Ti2VSi3 [Amm2], (010) surface, 3.7 Å film / PBEsol / work function: 4.61 eV
ordered Ba0.5Sr0.25Ca0.25(110) surface [P4mm], 10.1 Å film / r²SCAN+D3(BJ)-ATM+SOC / work function: 2.46 eV
Ta5Sn, (010) film, about 14 Å thick ({110} on the underlying cubic axes), with W for the outermost Ta / r2SCAN / work function: 5.05 eV
Ir3Si(101) surface [I4/mcm], 6.6 Å film / r2SCAN / work function: 5.09 eV
In5Rh2Ba(010) surface [Immm], 11.7 Å film / HSE06 / work function: 3.55 eV
Ta2CS2, V substituting for Ta in a sheet, 1 in 14 / r²SCAN+D3(BJ)-ATM (remark: doubtful) / work function: 5.55 eV
SnZrHfS6, Bi_Sn center in a sheet, 1 in 4 / HSE06 / work function: 7.03 eV
Sn2Cu3Ni6Sb(10-10) surface [P-3m1], 10.8 Å film / r²SCAN+rVV10 / work function: 4.71 eV
PdNb3, thin film exposing the (010) face, about 9 Å thick ({110} on the underlying cubic axes) / PBEsol / work function: 4.46 eV
Hf5Fe4Ga [P4/mmm], (110) surface, 8.8 Å film / r2SCAN (remark: doubtful) / work function: 4.42 eV
Ga4Rh2IrSr(10-10) surface [R-3m], 6.1 Å film / r²SCAN+SOC / work function: 3.86 eV
Pt4La3Ge2(010) surface [C2/m], 4.3 Å film / HSE06 / work function: 3.19 eV
Heusler SnPd2Tb(110) surface, 4.7 Å film / HSE06 / work function: 3.10 eV
GaCuGe(110) surface [F-43m], 6.1 Å film / HSE06 / work function: 4.62 eV
AuNiPdTi, thin film exposing the (100) face, about 8 Å thick, with Ag for the outermost Au / PBEsol / work function: 4.43 eV
CaY2Cu [P4/mmm], (110) surface, 12.4 Å film / LDA / work function: 3.12 eV
In2AuPd2(100) surface [P4/mbm], 3.7 Å film / PBEsol / work function: 4.58 eV
Bi2Sc4O(100) surface [I4/mmm], 10.7 Å film / HSE06 / work function: 3.33 eV
AlZnY2(110) surface [Fm-3m], 7.5 Å film / r2SCAN / work function: 3.73 eV
Zr2TiTe6, neutral Ti-on-Zr antisite in a sheet, 27-atom cell / HSE06 (remark: doubtful) / work function: 4.91 eV
Cu2Sb2S5, Cd substituting for Sb in a sheet, 1 in 8 / r²SCAN+D3(BJ)-ATM (remark: doubtful) / work function: 5.98 eV
PtGaSi, (101) film, about 10 Å thick (on the ordered crystal's own axes) / HSE06 / work function: 4.85 eV
MoVS4 [Cm], sheet, 1 layer / LDA / work function: 6.23 eV
rock-salt NpS(001) surface, 10.8 Å film / MVS / work function: 2.19 eV
Ni2RhIr(100) surface [I-4m2], 7.2 Å film / MS1 / work function: 5.15 eV
MoW5(110) surface [C2/m], 9.0 Å film / r2SCAN / work function: 4.07 eV
AuMgBa2, thin film exposing the (110) face, about 8 Å thick (on the ordered crystal's own axes), with Ag for the outermost Au / MGGAC / work function: 2.35 eV
Ni5Ru4V4(100) surface [I4/m], 9.2 Å film / HSE06 / work function: 4.25 eV
Sn4AgPd(101) surface [P4/mmm], 7.6 Å film / r2SCAN / work function: 4.29 eV
Cr4V5(110) surface [I4/mmm], 18.4 Å film / PBEsol / work function: 4.90 eV
Ga3Sr2(001) surface [Cmcm], 10.8 Å film / r2SCAN / work function: 3.23 eV
FeN2(010) surface [Pnnm], 11.4 Å film / TM / work function: 3.78 eV